DFT results

| compound | symmetry | method | calculated excess of the least direct gap over the band gap in mBJ [eV] |
|---|---|---|---|
| hexagonal LuTlTe2 | P63/mmc, #194 | mBJ | 1.21 |
| elpasolite YNaRb2F6 | - | mBJ | 0.00 |
| triclinic Lu2Na3Cl9 | P1, #1 | mBJ | 0.06 |
| LiAlS2 | P212121 | mBJ | 0.25 |
| monoclinic AuSBr | P21/c, #14 | mBJ | 0.02 |
| orthorhombic SnRa2 | Pnma, #62 | mBJ | 0.00 |
| rhombohedral ZrI3 | R32, #155 | mBJ | 0.11 |
| tetragonal Ga3K | I-4m2, #119 | mBJ | 0.12 |
| orthorhombic CuGe4P3 | P2221, #17 | mBJ | 0.00 |
| trigonal Cd2LaCsTe4 | P3m1, #156 | mBJ | 0.00 |
| trigonal NbAuI6 | P-31c, #163 | mBJ | 0.05 |
| CaBiO2Br | I4mm | mBJ | 0.23 |
| rhombohedral IrSiTe3 | R-3, #148 | mBJ | 0.16 |
| Zr3Rh2IrBi3 | Imm2 | mBJ | 0.04 |
| CaAl2Si2-type BaCd2As2 | P-3m1 | mBJ | 0.06 |
| orthorhombic CdMg3Ba2Sb4 | C222, #21 | mBJ | 0.31 |